First-principles data

In$_2$GaN$_3$ (P31m), neutral Ga vacancy (V$_{Ga}$), 36-atom simulation cell | DFT-r2SCAN | average outward displacement of the defect's nearest neighbors 0.280 Å | largest atomic shift in the host crystal 0.361 Å
HfMnIrRh (F$\bar{4}$3m), neutral Mn-on-Rh antisite defect (Mn$_{Rh}$), 32-atom simulation cell | DFT-PBEsol | average outward displacement of the defect's nearest neighbors -0.044 Å | largest atomic shift in the host crystal 0.057 Å
Ba4RhO6 (I4/mmm), neutral O vacancy (next to 2 Rh), 33-atom cell | DFT-r2SCAN | average outward displacement of the defect's nearest neighbors -0.070 Å | largest atomic shift in the host crystal 0.246 Å
HfNb$_5$C$_3$N$_3$ (P3m1), neutral N vacancy (V$_{N}$) (site 1 of 3), 48-atom simulation cell | DFT-r2SCAN | average outward displacement of the defect's nearest neighbors 0.003 Å | largest atomic shift in the host crystal 0.081 Å